compound & case & functional & remark & Zn 2p3/2 core-level shift with respect to the substrate line [eV] \\
\hline
bare amorphous InGaZnO$_{4}$ substrate & surface Zn atom (bonded to 3 O, and to F of the adsorbate; 1.5 Å below the adsorbate-free surface's top heavy atom) beside reacted HF (split into F (on In and Zn) and H (on O)), areal coverage of 0.86 per square nanometer & PBEsol ΔSCF on r2SCAN+rVV10 geometries & its lab check passed, but had no case like this; one small patch, and a learned potential made the glass; other products may be lower & 0.82 \\